Computed values

Crystal	Symmetry	System	Functional	Remark	Result
otherwise H-covered GaN(0001)	-	reaction Zn(C2H5)2(g) + NH2* → NH(ZnC2H5)* + C2H6(g) (exchange with a surface group; the two bonds swap partners) at a surface Ga atom, H on three top atoms in four, a neighbouring Ga bears H, 1.05 nm² cell	HSE06-D3(BJ)//r2SCAN+rVV10	not checked against measurements; the surface rearranged as it relaxed	reactant adsorption energy (negative if bound) -0.87 eV; ΔE_rxn from the separated reactants to the separated products -0.76 eV; reaction energy ΔE, separated reactants → adsorbed products (before desorption) -1.31 eV; ΔE_des of the gaseous product 0.55 eV
single Fe adatom on hydroxylated monoclinic HfO2(-111), with 2.3 terminal OH and 2.3 bridging OH per nm²	-	unreacted with the surface	PBEsol	the same calculation in r2SCAN+rVV10 missed its lab check	adsorption energy relative to the isolated gas-phase atom (positive = exothermic) 2.14 eV
α-Al2O3	-	defect pair of a substitutional Mg impurity at the Al site and a substitutional C impurity at the Al site, charge +3, spin 3/2, about C1 symmetry, nucleus: Mg with 6 O at 1.94 to 2.11 Å, part of the defect, 3.57 Å from the atom with the most spin	PBEsol on HSE06 geometries	the ground state is unsure	CQ(²⁵Mg) 9.93 MHz; net spin within the atom's Voronoi cell 0.000 electrons
2H-stacked MoS2 (P63/mmc) in which titanium substitutes for 2% of the molybdenum atoms (impurity density 3.7×10²⁰ cm⁻³)	-	layered crystal in bulk form, neutral dopant superlattice, r2SCAN+rVV10 cell parameters of the undoped host, SOC excluded	r2SCAN on r2SCAN+rVV10 geometries	not checked against measurements; its carriers just fill a band of the ordered array, and might be free in a random alloy	rms hole–impurity matrix element times supercell volume at momentum transfer 0.46 Å⁻¹, 0.31 eV from the band edge 270 eV Å³
tetragonal TiAl	P4/mmm	L1₀, equal biaxial tensile strain in (001), normal direction relaxed	r2SCAN	run without spin, though a magnetic state lies lower at the highest stress; past the first instability in r2SCAN	tension-positive in-plane direct stress along [100] at the highest stress reached 9.12 GPa; normal stress σ acting in the plane at 90° to [100], at the highest point of the stress-strain curve (σ > 0 in tension) 9.12 GPa; shortest interatomic distance d(Ti–Ti) at the highest stress for pairs that were neighbours before straining 3.04 Å; d_max(Ti–Ti) at peak stress over the neighbour pairs of the undeformed lattice 3.04 Å; shortest interatomic distance d(Al–Al) at the highest stress for pairs that were neighbours before straining 3.04 Å; d_max(Al–Al) at peak stress over the neighbour pairs of the undeformed lattice 3.04 Å
4H-SiC	P63mc	Mg on Si's site next to interstitial C, 4H polytype, charge +1, spin 1/2, on the quasi-cubic site of Si, about Cs symmetry, nucleus: Si with 4 C at 1.87 to 1.95 Å, 3.04 Å from the atom with the most spin, mean of 2 alike	DD-PBE0 on HSE06 geometries	the isotropic part lacks core polarization	A_iso(²⁹Si) -12.0 MHz; anisotropic part b of the silicon-29 hyperfine interaction (where A∥ = a + 2b) -2.18 MHz
m-ZrO2 (space group P21/c) with substitutional Al at 3.12% of cation sites and Cl at 1.56% of anion sites	-	zero pressure, one Zr31AlO63Cl SQS	r2SCAN+rVV10	not checked against measurements	shortest edge length of the pseudo-cubic unit cell 5.141 Å; intermediate pseudocubic lattice parameter 5.215 Å; pseudocubic long-axis length 5.328 Å
monoclinic Al7BN8	Cm	substitutional Mn impurity at the B site, alloy with an ordered atomic arrangement	DD-RSH-CAM	a charge may not be stable; the carriers may be the host's own; a further charge may be stable; this method missed its lab check	minimum stable charge state -3 e
uncoated NiAl(110) substrate	-	ordered monolayer of the carboxylic acid C7H6O2 (R-COOH → RCOO* + ½ H2, R = phenyl), areal density 4.33 nm⁻², 2-molecule supercell	rev-vdW-DF2	-	mean molecule–substrate bond count 2 per molecule; bond length ⟨r(O_mol–Al_surf)⟩ 1.89 Å
amorphous indium gallium zinc oxide with an atomic ratio of In:Ga:Zn = 1:4:1	-	Ga atom (bonded to 5 O at 1.85 to 2.16 Å), defect-free quenched configuration #3	r2SCAN	such values missed their lab check; a learned potential made the glass	quadrupole interaction constant C_Q of the ⁷¹Ga nucleus -13.0 MHz; EFG asymmetry parameter η 0.40
amorphous SiO2 surface at a coverage of 4.1 F atoms per nm²	-	N atom (bonded to 2 C and Hf, and to Si of the surface) of intact adsorbed Hf(NEt2)4, θ = 0.69 nm⁻²	r2SCAN ΔSCF on r2SCAN+rVV10 geometries	not checked against measurements; one small patch, and a learned potential made the glass; the surface is metastable, as it has a lower form	N 1s BE shift from N bonded to 2 C and Hf in gas-phase TDEAH precursor 2.18 eV; initial-state part of the N 1s shift (relative to N bonded to 2 C and Hf in gaseous Hf(NEt2)4) 2.68 eV; final-state (screening) part of the N 1s shift (relative to N bonded to 2 C and Hf in gaseous Hf(NEt2)4) -0.50 eV
amorphous InGaO_x (In/Ga = 1/2)	-	Ga atom (bonded to 6 O; 3.73 Å from the defect) at an O vacancy holding one H (charge +1; as H on metal; the missing O was bonded to 2 In and 1 Ga; nearest metals Ga at 1.9 Å, In at 2.7 Å, Ga at 3.0 Å, Ga at 3.2 Å and In at 3.2 Å)	HSE06 on r2SCAN geometries	such values missed their lab check; a learned potential made the glass	quadrupole interaction constant C_Q of the ⁷¹Ga nucleus 15.6 MHz